DFT results

| Compound | Symmetry | Case | Functional | Result |
|---|---|---|---|---|
| TiVGe | I4/mmm | +6.75% shear strain between [100] and [001] | AM05 | calculated band gap 0.00 eV |
| CoCuAs | #129 | - | PBEsol | calculated band gap 0.00 eV |
| Ge3P4 | P-43m | - | PBEsol+D3 | ΔH$_f$ 0.00 eV/atom |
| Al$_2$GeS | #122 | external pressure of 2 GPa | r²SCAN | hole effective mass m$_h$* harmonically averaged over directions 0.546 m_0; median of the energy distribution of optical transitions 4.341 eV |